DFT results

hydroxylated α-cristobalite SiO2(101) (single silanols, 4.9 OH/nm²), C atom (bonded to 3 H and C; 1.6 Å above the adsorbate-free surface's top heavy atom; one of 2 alike) of intact adsorbed GaEt3, adsorption density 0.61 nm⁻² by r²SCAN ΔSCF on r²SCAN+rVV10 geometries (remark: its lab check passed, but had no case like this) -> C 1s core ionization energy (relative to the vacuum level of the surface with no adsorbate, calibrated using one experimental peak) 289.38 eV